First-principles data

crystal & symmetry & case & theory & remark & result \\
\hline
CuNi$_3$ & Imm2 & Va$_{\mathrm{Ni}}^{0}$ center (next to 4 Cu and 8 Ni), 36-atom cell & r2SCAN meta-GGA & - & density of states within about 0.4 eV of the Fermi energy 1.082 states/eV per atom; spin polarisation in the vicinity of the Fermi level -69.11 %; total spin moment m$_s$ of the cell 16.13 μB; maximum local spin moment 0.698 μB \\
Nb$_2$PtS$_4$Se$_2$ & C2/m & Va$_{\mathrm{S}}^{0}$ center (next to 3 Nb), 27-atom cell & mTASK & - & density of states within about 0.4 eV of the Fermi energy 0.225 states/eV per atom \\
(110)-oriented Al$_3$CuRu surface & I4mm & 6.6 Å film & DFT (PBEsol) & doubtful & density of states within about 0.2 eV of the Fermi energy 0.396 states/eV per atom \\
Zn$_3$Cd$_2$Mg$_3$S$_8$ & Pm & Sb$_{\mathrm{Mg}}$ center (site 3 of 3), 1 in 6 & r2SCAN meta-GGA & - & substitution energy 5.0 eV \\
AuHfN & - & (010) slab, about 10 Å thick (on the ordered crystal's own axes), with Ag for the outermost Au & DFT (PBEsol) & doubtful & density of states within about 0.2 eV of the Fermi energy 0.360 states/eV per atom \\
AlTaO4 & P21 & - & r2SCAN meta-GGA & - & formation energy -3.1 eV atom⁻¹ \\
CaSrSi & F$\bar{4}$3m & - & GLLB-SC & doubtful & direction-averaged hole mass m$_h$ (harmonic mean) 0.719 m_e \\
AlMn$_2$Si & P4/mmm & - & DFT (PBEsol) & - & lowest Γ-point phonon frequency excluding acoustic modes (imaginary reported as negative) 215.7 cm^-1 \\